Simulation summary

B8 BaO, +1% biaxial strain in the (0001) plane, other dimensions held / PBE / min. optical phonon freq. at Γ (imag. as negative): 71.01 cm-1 / direction-averaged optical dielectric constant: 4.468 / isotropically averaged refractive index n(λ → ∞): 2.114 / linear birefringence (e-ray index minus o-ray index): 0.051; vs experiment: unstrained BaO (Fm-3m): electronic permittivity 4 (298 K), refractive index 1.98 (at 589 nm, made by fusion)
Ga2O2Se (I4/mmm) / AM05 / min. optical phonon freq. at Γ (imag. as negative): -99.47 cm-1